Crystal & Symmetry & Case & Theory & Remark & Result \\
\hline
(10$\bar{1}$0) surface of GaN, capped with one OH per top-layer Ga and one H per top-layer N, after uptake of 8.1 HCl per nm² & - & 0.99 nm² surface cell & r²SCAN+rVV10 & a rebuilt layer, which a real surface needn't reach; from a provisional projection & bond-averaged Cl-Ga ICOHP for added Cl atoms with Ga coordination number 1 -6.57 eV; mean ICOBI per Cl–Ga bond, added Cl with 1 Ga neighbours 0.84 \\
polar orthorhombic (Pca21) Hf0.5Zr0.5O2 with Sr on 3.12% of the cation sites and compensating vacancies on 1.56% of the O sites & - & (001) film at 0% biaxial strain, one quasi-random Zr16Hf15SrO63 cell, lowest unconstrained path found for polarization reversal in 32 formula units & PBEsol & not checked against measurements & energy barrier for polarization reversal 32.0 meV per formula unit \\
hydroxylated α-Al2O3(0001), with 15.3 bridging OH per nm² & - & reaction O-Ta(NtBu)(NEt2)2* + H2O → O-Ta(NtBu)(NEt2)(OH)* + HNEt2 (co-reactant's ligand exchange; following O-H* + Ta(NtBu)(NEt2)3 → O-Ta(NtBu)(NEt2)2* + HNEt2; the grafted Ta is bonded to one O and two OH of the surface), 1.37 nm² cell & RPBE//r²SCAN+rVV10 & not checked against measurements; includes a rearrangement after desorption & ΔE$_{des}$ (gaseous product) -1.80 eV \\
GeO$_{2}$ with an amorphous structure & - & reaction Ge-O + HCl → Ge-Cl + H-O of one molecule with one Ge-O bond, single reaction site picked for a low TS: breaking bond 1.75 Å, first shell of attacked Ge 4 O, first shell of leaving O 2 Ge, angle at leaving atom 119° & transition-state theory on r²SCAN+rVV10 & not checked against measurements; a learned potential made the glass; other bonds change too; may be several orders of magnitude too high; the highest of 3 saddles; rough, as the saddle's unstable mode wasn't resolved; a higher saddle may lie on the way; no tunnelling or back reaction & log10 of the rate constant in s⁻¹ from the pre-reaction complex at 25 °C 4.8; lg r at 25 °C (reaction frequency r per bond in s⁻¹, gas uptake equilibrated at 1 bar) 4.8 \\
bare C54-phase TiSi$_{2}$(001) & - & Mo atom (in Cl3Mo; bonded to 3 Cl, and to 2 Si and 2 Ti of the surface) of reacted MoCl5 (split into Cl3Mo (on Si and Ti) and 2 × Cl (on Ti)), adsorbed at a surface density of 0.64 × 10¹⁴ per cm² & PBEsol ΔSCF on r²SCAN+rVV10 geometries & not checked against measurements; the thin slab distorts; the surface is metastable, as it has a lower form; may be in another magnetic state; other products may be lower; about the mean of a spin-split line; less sure for a transition metal in a compound & Mo 3d5/2 core-level shift vs. Mo bonded to 6 C in gaseous molybdenum hexacarbonyl (adsorbate-free surface work function added) -3.30 eV \\
titanium silicide (Ti$_{5}$Si$_{3}$) & P6$_{3}$/mcm & Mn$_{5}$Si$_{3}$-type, uniaxial tension along [0001], other stress components relaxed & r2SCAN & run without spin, though a magnetic state lies lower at the highest stress; past the first instability in r2SCAN & ε$_{trans}$ (⊥ load, ⊥ [2$\bar{1}$$\bar{1}$0]) at ε$_{axial}$ = +25% -3.4 %; ε$_{trans}$ (⊥ load, ⊥ [2$\bar{1}$$\bar{1}$0]) at ε$_{axial}$ = +27.5% -4.0 % \\
bare Ti(0001) & - & ordered monolayer of the thiol C4H10S (R-SH → RS* + ½ H2, R = butyl), 5.39 molecules per nm², 2 per cell & optB88-vdW on rev-vdW-DF2 geometries & not checked against measurements; r2SCAN+rVV10's magnetism here may be an artefact; without spin, though the layer may be magnetic & reaction energy per molecule relative to the uncoated surface and gas-phase molecules (negative = favorable) -3.19 eV \\
reaction Ru(EtCp)2(g) + Al(C2H5)3(g) → RuAl(s) + 7/2 CH3CCH(g) + 19/4 C2H4(g) & - & - & rev-vdW-DF2 & this method missed its lab check, putting depositions too far uphill & reaction energy (electronic) 8.32 eV; Gibbs free energy of reaction at 200 °C and 1 bar partial pressure of each gas 2.79 eV; Gibbs free energy of reaction at 300 °C and 1 bar partial pressure of each gas 1.75 eV; Gibbs free energy of reaction at 400 °C and 1 bar partial pressure of each gas 0.73 eV \\